Calculated properties

MGGAC gives Sb incorporated on the Sn sublattice (Sb<sub>Sn</sub>) in AlMgSn<sub>2</sub>Sr [I-4m2] (1/10 substitution) a density of states N(E) averaged over approximately E<sub>F</sub> ± 0.4 eV of 0.275 states/eV per atom.

DFT (r2SCAN) gives Pb incorporated on the Sn sublattice (Pb<sub>Sn</sub>) in In<sub>6</sub>Sn [R-3] (1/5 substitution) (remark: doubtful: it includes the strain energy of another functional's geometry) a substitution energy E<sub>sub</sub> of -0.04 eV.

HSEsol gives a nanosheet of AlGaSe<sub>3</sub> [C2/m] (1L) a VBM depth below vacuum of 6.91 eV.

HSE06+D3(BJ) gives a neutral Zr-on-Nb antisite in HfZrNb2S8 [C2/m] (24-atom cell, from the pure elements) (remark: doubtful: it includes the strain energy of another functional's geometry) a defect formation energy of -2.13 eV.

hybrid DFT (HSE06) predicts that Mo substituting for Ir in NbIr3 [Pm-3m] (1 in 24) has a substitution energy E<sub>sub</sub> of 1.35 eV.

AM05 predicts that Au incorporated on the Cd sublattice (Au<sub>Cd</sub>) in As<sub>4</sub>Cd<sub>2</sub>Ge [Pnma] (1/8 substitution) (remark: doubtful: it includes the strain energy of another functional's geometry) has a substitution energy E<sub>sub</sub> of 0.43 eV.

r²SCAN+rVV10 gives the (010) surface of Ga2NP [Cm] (8.8 Å film) a conduction band minimum below the vacuum level of 4.24 eV.

sX-LDA predicts that the neutral As vacancy (V<sub>As</sub>) (site 6 of 6) in Al<sub>3</sub>As<sub>6</sub>Ga<sub>5</sub>Sb<sub>2</sub> [Pm] (simulation box of 32 atoms) (remark: doubtful: a missing or small moment may come from starting with too little spin, or none) has a calculated energy gap between occupied and unoccupied states of 0.000 eV, a net magnetic moment of the simulation cell (spin only) of 0.000 μB and a highest spin moment of any atom of 0.000 μB.